Computed values

formula & symmetry & functional & result \\
\hline
triclinic Al$_2$MoSe$_4$ & P-1 & r2SCAN+rVV10 & energy of formation -0.85 eV/atom \\
trigonal H$_7$LuMgTi & P3m1 & r2SCAN+rVV10 & density 5.29 g/cm³; energy above competing phases 72 meV/atom; cohesive energy 3.23 eV/atom; states at Fermi level 0.13 per eV per atom \\
triclinic Al$_2$Ge$_2$K$_3$Mn$_5$O$_{18}$ & P1 & r²SCAN & volume 13.6 Å³/atom \\
TaFe7C & Cmmm & r²SCAN & volume 12.0 Å³/atom \\